First-principles data

Pb1 Sc2 Se4 (space group Pnma, orthorhombic) was studied in r2SCAN+rVV10, where its modulus of rigidity equals 32 GPa and its elastic modulus equals 83 GPa.

Co2GeO6 (space group P42/mnm) was studied in DFT (r2SCAN), where its modulus of rigidity equals 103 GPa and its elastic modulus equals 274 GPa.

strontium dinitrate (Sr(NO3)2) (space group Pa-3, cubic) was studied in r2SCAN+rVV10, where its modulus of rigidity equals 15 GPa and its elastic modulus equals 41 GPa. Experimentally, it has a shear modulus of 11.5 GPa (293 K, Hill average of single-crystal elastic constants) and a Young's modulus of 30.9 GPa (293 K, Hill average of single-crystal elastic constants).

Be8 Cu3 Rh5 (space group Pm-3m, cubic) was studied in DFT (r2SCAN), where its modulus of rigidity equals 107 GPa and its elastic modulus equals 271 GPa.